DFT results

Within PET-MAD-S 1.6 (machine-learned potential), gallium replacing tin (GaSn) in stannite-type Cu2HgSnS4 (site fraction 1/4) is found to have a substitution energy of -0.97 eV.

Within BLYP+D3, a neutral phosphorus-site vacancy (VP) (site 1 of 3) in monoclinic Al2PAs in C2 (36 atoms per supercell) (remark: doubtful) is found to have a total magnetization of the cell of 0.333 μ_B and a maximum site-projected spin moment of 0.070 μ_B.

cubic ScRu2Bi in Fm-3m was studied in DFT (r2SCAN), where its cell volume per atom equals 16.9 A^3/atom.

tetragonal Ta3VW2 in P4/mmm was studied in DFT (PBEsol) (remark: without LO-TO splitting), where its maximum zone-center phonon frequency (no LO-TO splitting) equals 241 1/cm.

tetragonal CuIn2AsS2(100) in I-4m2 (thickness t = 4.1 Å) was studied in HSE12, where its calculated direct band gap equals 2.099 eV.

Cadmium replacing indium (CdIn) in tetragonal MgRh3In2 in P4/mmm (site fraction 1/8) was studied in DFT (r2SCAN), where its substitution energy equals 0.81 eV.

A neutral Te vacancy (site 3 of 3) in In8Te3Se4S in P3m1 (48-atom cell, from the pure elements) was studied in MACE-MPA-0 (machine-learned potential) (remark: doubtful: it includes the strain energy of another functional's geometry), where its defect formation energy equals 1.19 eV.

Within DFT (r2SCAN), orthorhombic Y6Bi2SbO6 in Fmmm is found to have a DOS near EF (about ±0.4 eV) of 0.138 states/eV per atom and an energy relative to the composition-weighted average of Y2BiO2 and Y2SbO2 in their I4/mmm forms of 0.094 meV per atom.

Within rVV10, a sheet of TiSnPtS6 in R3 (2 layers) is found to have a calculated bandgap energy of 0.83 eV.

Yttrium replacing niobium (YNb) (site 3 of 3) in orthorhombic Nb5Si3 in Fmmm (site fraction 1/20) was studied in MS-PBEl, where its DOS near EF (about ±0.4 eV) equals 0.380 states/eV per atom.

cubic CrAg3Se4 in P-43m was studied in HISS, where its maximum site-projected spin moment equals 2.854 μ_B.

A neutral selenium interstitial (Se_i) in tetragonal Cd7S5Se2 in I-4m2 (28-atom host supercell, chemical potentials taken from the elemental phases) was studied in hybrid DFT (HSE06) (remark: doubtful: it includes the strain energy of another functional's geometry), where its defect formation energy equals 1.80 eV.

Within HISS, monoclinic AuGaS2(010) in Cc (thickness t = 12.6 Å) is found to have an ionization potential of 6.74 eV.

Within DFT (r2SCAN), nickel replacing cadmium (NiCd) in cinnabar-phase CdTe (site fraction 1/12) is found to have a calculated widest band gap in the vicinity of the Fermi level of 0.266 eV and a calculated ε(lowest unoccupied) − ε(highest occupied) of 0.266 eV. Measurements on undoped CdTe (zincblende, F-43m) find a band gap of 1.49 eV (298 K, direct).

Within r2SCAN+SOC, orthorhombic SrIn5 in Cmmm (remark: doubtful: it includes the strain energy of another functional's geometry) is found to have a heat of formation of -0.27 eV per atom.

monoclinic Ta3Mo3C4N2 in P2 was studied in r2SCAN+SOC, where its heat of formation equals -0.57 eV per atom.

Arsenic replacing tellurium (AsTe) (site 4 of 8) in monoclinic Mg3Cd5Te8 in Pm (site fraction 1/16) was studied in DFT (PBEsol), where its substitution energy equals 1.67 eV.

Sodium replacing strontium (NaSr) (site 3 of 3) in cubic BaSr7Ti8O24 in Pm-3m (site fraction 1/7) was studied in DFT (r2SCAN), where its length of lattice vector a equals 7.837 Å and its change in cell volume per atom equals -0.409 %.

hexagonal MnFeAs(10-10) in P-62m (thickness t = 10.7 Å) was studied in DFT (r2SCAN), where its DOS near EF (about ±0.2 eV) equals 0.404 states/eV per atom, its spin polarisation in the vicinity of the Fermi level equals 18.86 % and its maximum site-projected spin moment equals 3.756 μ_B.

A neutral palladium-site vacancy (VPd) in monoclinic CaPdIn4 in P2_1/m (24-atom host supercell, chemical potentials taken from the elemental phases) was studied in DFT (PBEsol), where its defect formation energy equals 1.66 eV.

Within DFT (r2SCAN), hafnium replacing tantalum (HfTa) in hexagonal Ba4Ta2O9 in P6_3/m (site fraction 1/4) is found to have a calculated widest band gap in the vicinity of the Fermi level of 4.526 eV and a calculated ε(lowest unoccupied) − ε(highest occupied) of 0.000 eV.

orthorhombic Ag5AuSn2 in Amm2 was studied in AM05 (remark: doubtful: it includes the strain energy of another functional's geometry), where its energy relative to the composition-weighted average of Au3Sn and Ag3Sn in their Cmcm forms equals -17.42 meV per atom.

orthorhombic FeTi2O5(001) in Cmcm (thickness t = 15.0 Å) was studied in DFT (PBEsol), where its net magnetic moment μ equals 0.50 μB/atom.

A neutral S-on-Te antisite (site 2 of 2) in TeS in P212121 (32-atom cell) was studied in r2SCAN+D3(BJ), where its average outward displacement of the defect's nearest neighbors equals -0.151 Å and its maximum host-atom displacement equals 0.185 Å.

tetragonal Rh4Ni3Ge(100) in I4/mmm (thickness t = 7.6 Å) was studied in HSE03, where its calculated bandgap energy equals 0.00 eV.

Within DFT (r2SCAN), monoclinic Ni2V2O7 in C2/m is found to have a conduction-band effective mass of 1.88 m₀.

Mercury replacing zinc (HgZn) in rhombohedral SrPtCuZn in R3m (site fraction 1/8) was studied in OFR2 (remark: doubtful: it includes the strain energy of another functional's geometry), where its substitution energy equals 0.62 eV.

Within MACE-MPA-0 (machine-learned potential), Ga substituting for Sn (site 2 of 4) in Sn4GeSi7 in P1 (1 in 12) is found to have a substitution energy of -0.35 eV.

Within MS-B86bl, rhombohedral Rb4PtAs2(11-20) in R-3m (thickness t = 14.5 Å) (remark: doubtful: it includes the strain energy of another functional's geometry) is found to have a γ_surf of 0.22 J/m2.

Within rMS-RPBEl, monoclinic Cu2HgSnSeTe3 in Cm is found to have a calculated bandgap energy of 0.00 eV.

Within HSE06+D3(BJ), vanadium replacing niobium in 1T-NbS2 (site fraction 1/9) (remark: doubtful) is found to have a total magnetization of the cell of 2.668 μ_B.

CoNiAuCuN in Pmmm was studied in hybrid DFT (HSE06), where its net magnetic moment μ equals 0.35 μB/atom.